Simulation summary

amorphous In68Ga21Zn11 oxide
functional: r²SCAN
remark: a learned potential made the glass
static relative permittivity: 15.2

amorphous Si23As18Se41Te18
functional: r²SCAN with HSE06's shift
remark: a learned potential made the glass
n(1550 nm): 2.604